CdZnS2 (P3m1), P3m1 order with 38% unlike pairs by SevenNet-0 (machine-learned potential) -> energy per atom referenced to the P3m1-ordered phase with 25% unlike pairs -0.578 meV/atom
ψ-In₂Au₃, -2.4% biaxial strain parallel to (0001) by PBE -> calculated band-gap energy 0.00 eV